Simulation summary

Crystal & System & Theory & Remark & Slope of defect formation energy vs. (001) biaxial tensile strain, charge state -1, Fermi level at VBM [meV/%] & Lowest slope of formation energy vs. tensile strain among defect orientations, uniaxial stress along [100], charge -1, Fermi level at the valence band maximum [meV/%] & Maximum strain derivative of the defect formation energy over orientations, uniaxial tension along [100], charge state -1, Fermi level at the VBM [meV/%] \\
\hline
alpha-aluminum(III) oxide & substitutional Ca impurity at the Al site complexed with a substitutional C impurity at the O site, most stable configuration of each charge state & r2SCAN & the supercell may bias an open shell's anisotropy; not checked against measurements & -578 & -242 & -172 \\